{"formula": "Hf2N4NaZr", "sg": "R3m, #160", "case": "(0001)-oriented surface, different surface termination", "xc": "r²SCAN+rVV10", "surface energy σ [J/m2]": 1.38}
{"formula": "Ge2PPd6", "sg": "P3, #143", "xc": "r²SCAN", "V/N [A^3/atom]": 14.8}
{"formula": "HLa2Pt2", "sg": "Amm2, #38", "xc": "r²SCAN+rVV10", "E_form [eV per atom]": -1.02}
{"formula": "I2OTa", "sg": "C2/m, #12", "case": "(100)-oriented surface", "xc": "HSE06, with the vacuum from r²SCAN+rVV10", "E_vac − E_VBM (HSE06) [eV]": 5.45, "HSE06 electron affinity of the most stable surface [eV]": 3.78}
{"formula": "BLaPt3", "sg": "Pm-3m, #221", "case": "(221)-oriented surface", "xc": "r²SCAN+rVV10", "remark": "perhaps lowered by a distortion", "surface energy σ [J/m2]": 1.08}
{"formula": "O6PbPt2", "sg": "P-31m, #162", "xc": "r²SCAN+rVV10", "E_form [eV per atom]": -0.72}
{"formula": "Al2O3: α-Al2O3 with 1 C and 2 H added, structure e973c4", "xc": "PBEsol", "E_rel (start = 0) [eV]": -1.08}
{"formula": "ClI5Mg3", "sg": "P31m, #157", "xc": "r²SCAN+rVV10", "V/N [A^3/atom]": 32.8}